First-principles data

Formula & Space group & Theory & Remark & Bulk elastic modulus [GPa] \\
\hline
CaAs2 & P21/m, No. 11 & DFT (PBEsol) & - & 51 \\
ordered Cd0.4Hg0.6Se0.2Te0.8 & C2, No. 5 & PET-MAD-S 1.6 (machine-learned potential) & - & 40 \\
ZrSnGeSiO8 & Pm, No. 6 & DFT (PBEsol) & - & 227 \\
YSc2Hf3Ir6 & Immm, No. 71 & MACE-MPA-0 (machine-learned potential) & doubtful: this method may have relaxed the cell to another structure than the given one & 162 \\
CaPdGa2Si & C2, No. 5 & DFT (PBEsol) & - & 89 \\
YVGe & P4/nmm, No. 129 & MACE-MPA-0 (machine-learned potential) & - & 71 \\
Sc8Te5S3Se2 & P1 & MACE-MPA-0 (machine-learned potential) & - & 49 \\
Ti3RhCo8 & P2/m, No. 10 & DFT (PBEsol) & - & 237 \\